According to DFT (r2SCAN), an In atom (with a share of the trapped electrons; neighbours O at 2.12, 2.15, 2.30 and 2.31 Å; nearest metal Zn at 2.66 Å; 1.88 Å from the defect) at an O vacancy holding one H (charge -1; as H on metal; the missing O was bonded to 2 In, 1 Ga and 1 Zn; nearest metals In at 1.9 Å, Ga at 1.9 Å, Zn at 2.0 Å, In at 2.7 Å and Ga at 3.6 Å) in a-InGaZnO4 model prepared by cooling at 270 K/ps (remark: not checked against measurements; a learned potential made the glass; it may ionize in a larger cell; metals trap two of the electrons, and in HSE06 such forms are almost never as stable as charge +1; without the cell's charged background, about 0.2 eV higher per unit of positive charge; with the core hole its sign may differ) has a ΔE_B(In 1s, initial state) with respect to the pristine-film In average of -0.26 eV and an initial-state contribution to the In 1s binding energy shift, referenced to the same atom with no defect present of -0.30 eV.